crystal  space group  case  theory  remark  surface energy σ [J/m²]
CuSn2As3 (copper tin arsenide)  Cc, no. 9  (0 1 0) surface, t_film = 6.2 Å  r²SCAN+D3(BJ)  -  0.8
CoPtSi (cobalt platinum silicide)  F-43m, no. 216  (1 1 0) surface, t_film = 3.9 Å  r2SCAN  doubtful: it includes the strain energy of another functional's geometry  1.8
SrCaCu2P2 (strontium calcium copper phosphide)  P-3m1, no. 164  (11-20) surface, t_film = 4.0 Å  PBEsol  -  1.1
intermetallic La3Co  Pnma, no. 62  (0 0 1) surface, t_film = 9.7 Å  AM05  doubtful: it includes the strain energy of another functional's geometry  1.2
RbO4Br  Pnma, no. 62  (1 0 0) surface, t_film = 4.7 Å  r2SCAN  -  0.2
Ba2MgH6 (barium magnesium hydride)  Fm-3m, no. 225  (1 1 1) surface, t_film = 18.4 Å  HSE06  -  0.3
intermetallic PuRh3  Pm-3m, no. 221  (1 1 1) surface, t_film = 4.5 Å  MACE-MPA-0 (machine-learned potential)  -  1.5
intermetallic MnFe2Ni  P4mm, no. 99  (1 1 0) surface, t_film = 5.2 Å  HSE06  doubtful: it includes the strain energy of another functional's geometry  0.6
CrIr2Pd  R-3m  (11-20) surface, 13.4 Å film  vdW-DF-C09  doubtful: it includes the strain energy of another functional's geometry  3.3
Rb3Na2AuSb2 (rubidium sodium gold antimonide)  R-3m, no. 166  (11-20) surface, t_film = 11.5 Å  r²SCAN+D4  -  0.4
intermetallic MgLaCu2Al  I-4m2, no. 119  (1 0 0) surface, t_film = 8.3 Å  r2SCAN  -  1.1
SrCaGe (strontium calcium germanide)  P4/nmm, no. 129  (1 0 0) surface, t_film = 17.1 Å  PBEsol+D3(BJ)  doubtful: it includes the strain energy of another functional's geometry  0.9